Task: estimate the RPBE on rescaled PBEsol geometries result for a freestanding 1.84 nm thick membrane with (100) surface orientation, made of CoAl (cobalt aluminide) (Pm-3m) (13 atomic layers, Al-terminated on both sides, T = 300 K, transport along [011]) (remark: not checked against measurements).
Answer: conductance per unit width in the ballistic limit 12.0 G₀/nm, area-specific ballistic conductance G_bal/A 0.496 ×10¹⁵ S/m², ballistic conductance per unit area relative to bulk 1.18, fraction of bulk conductivity at the same constant scattering time 1.18 and ratio of majority-spin to total ballistic conductance 75 %